Computed values

With RPBE on rescaled r2SCAN geometries, we obtain for a free-standing 0.98 nm diameter [2-1-10] nanowire of Pt2Al3 (P-3m1, trigonal) (longitudinal transport at 300 K, one 20-atom Al12Pt8 unit per period) (remark: not checked against measurements; partly reconstructed from the ideal cut) a ballistic conductance of 7.78 G₀, a ballistic electrical conductance divided by cross-section area of 0.777 ×10¹⁵ S/m², a ballistic conductance per unit area normalised by its bulk value of 1.64 and a conductivity normalised by its bulk value at the same constant τ of 1.02. With PBEsol + non-self-consistent spin-orbit coupling on rescaled r2SCAN geometries, we obtain for a free-standing 1.15 nm diameter [100] nanowire of OsSi (Pm-3m, cubic) (longitudinal transport at 300 K, one 24-atom Os12Si12 unit per period) (remark: not checked against measurements; run without spin, though it may be magnetic) a ballistic conductance at E − EF = -0.2 eV of 8.79 G₀, a ballistic conductance at E − EF = -0.1 eV of 9.61 G₀, a ballistic conductance at E − EF = +0.1 eV of 10.4 G₀ and a ballistic conductance at E − EF = +0.2 eV of 9.86 G₀. Calculations on a free-standing 1.6 nm diameter [100] nanowire of TiN (Fm-3m, cubic) (longitudinal transport at 300 K, one 90-atom Ti45N45 unit per period) with PBEsol on rescaled r2SCAN geometries (remark: not checked against measurements) yield a ballistic conductance of 26.8 G₀, a ballistic electrical conductance divided by cross-section area of 1.04 ×10¹⁵ S/m², a ballistic conductance per unit area normalised by its bulk value of 0.920 and a conductivity normalised by its bulk value at the same constant τ of 0.654. With DFT (r2SCAN), we obtain for a free-standing 0.42 nm diameter [10-10] nanowire of Ti (P63/mmc, hexagonal) (4 atoms per unit cell, T = 300 K, transport along the wire axis) (remark: not checked against measurements; magnetic here, unlike the bulk, perhaps spuriously; a lower magnetic state may have been missed) a ballistic conductance at E − EF = -0.2 eV of 3.67 G₀, a ballistic conductance at E − EF = -0.1 eV of 3.30 G₀, a ballistic conductance at E − EF = +0.1 eV of 2.99 G₀ and a ballistic conductance at E − EF = +0.2 eV of 2.92 G₀. With DFT (r2SCAN), we obtain for a free-standing 0.45 nm diameter [110] nanowire of OsAl (Pm-3m) (5 atoms per repeat, as Al3Os2, 300 K, current along the wire) (remark: not checked against measurements; partly reconstructed from the ideal cut; magnetic here, unlike the bulk, perhaps spuriously) a ballistic conductance of 0.994 G₀, a ballistic electrical conductance divided by cross-section area of 0.485 ×10¹⁵ S/m², a ballistic conductance per unit area normalised by its bulk value of 0.357, a conductivity normalised by its bulk value at the same constant τ of 0.311 and a G↑/(G↑ + G↓) in the ballistic limit (↑ = majority spin) of 100 %. Calculations on a free-standing 0.97 nm diameter [10-10] nanowire of TaSi2 (P6222, hexagonal) (longitudinal transport at 300 K, one 42-atom Ta14Si28 unit per period) with RPBE on rescaled r2SCAN geometries (remark: not checked against measurements; partly reconstructed from the ideal cut) yield a ballistic conductance of 3.05 G₀, a ballistic electrical conductance divided by cross-section area of 0.317 ×10¹⁵ S/m², a ballistic conductance per unit area normalised by its bulk value of 0.898 and a conductivity normalised by its bulk value at the same constant τ of 0.514. With RPBE on rescaled r2SCAN geometries, we obtain for a free-standing 0.58 nm diameter [100] nanowire of HfSi2 (Cmcm, orthorhombic) (longitudinal transport at 300 K, one 6-atom Hf2Si4 unit per period) (remark: not checked against measurements) a ballistic conductance at E − EF = -0.2 eV of 4.09 G₀, a ballistic conductance at E − EF = -0.1 eV of 3.53 G₀, a ballistic conductance at E − EF = +0.1 eV of 3.03 G₀ and a ballistic conductance at E − EF = +0.2 eV of 2.39 G₀. Calculations on a free-standing 0.86 nm diameter [110] nanowire of Al3Ti (I4/mmm, tetragonal) (D0_22, 20-atom repeat unit (Al15Ti5), T = 300 K, axial transport) with PBEsol on rescaled r2SCAN geometries (remark: not checked against measurements) yield a ballistic conductance of 3.51 G₀, a ballistic electrical conductance divided by cross-section area of 0.472 ×10¹⁵ S/m², a ballistic conductance per unit area normalised by its bulk value of 0.963, a conductivity normalised by its bulk value at the same constant τ of 0.431 and a G↑/(G↑ + G↓) in the ballistic limit (↑ = majority spin) of 55 %. Calculations on a free-standing 0.85 nm diameter [001] nanowire of Ta2Si (I4/mcm) (18 atoms per repeat, as Ta12Si6, 300 K, current along the wire) with PBEsol + non-self-consistent spin-orbit coupling on rescaled r2SCAN geometries (remark: not checked against measurements; functionals differ widely on its moments) yield a ballistic conductance at E − EF = -0.2 eV of 2.30 G₀, a ballistic conductance at E − EF = -0.1 eV of 2.99 G₀, a ballistic conductance at E − EF = +0.1 eV of 2.44 G₀ and a ballistic conductance at E − EF = +0.2 eV of 2.27 G₀.